When a sheet of HfO2 in P-3m1 (3 layers) is calculated with PET-OMAD-S+D3(BJ) (machine-learned potential), the cleavage energy is 0.6 J/m².
When Rb2O6IBr in No. 160 is calculated with PBEsol, the formation energy is -0.9 eV per atom.
When the (110) surface of fcc Ir in Fm-3m (12.2 Å film) is calculated with MEAM (force field), the surface energy is 3.1 J/m².
When KLi intermetallic in No. 221 is calculated with r2SCAN, the volume is 47 Å³ per atom.
When neutral antisite Al on the P sublattice (Al_P) (site 2 of 2) in Al5P2As3 in No. 160 (70-atom cell) is calculated with r2SCAN, the net spin moment of the cell is 2 μB and the largest spin moment on one atom is 0.255 μB.
We ran rev-vdW-DF2 on the (110) face of tin germanide (SnGe) in No. 216 (6.6 Å film, hydrogen-capped) and found that its theoretical band gap is 0.8 eV.
We ran optB88-vdW on the (010) face of vanadium tungsten silicide (VWSi4) in No. 65 (7.8 Å film) (remark: doubtful: it includes the strain energy of another functional's geometry) and found that its surface energy is 2.2 J/m².
When CsRb3Li2In2Cl12 in No. 160 is calculated with PBEsol, the hole mass (harmonic mean over directions) is 1.508 m_e and the energy of mixing from Cs2LiInCl6 and Rb2LiInCl6 in the R-3m structure is 0.583 meV/atom.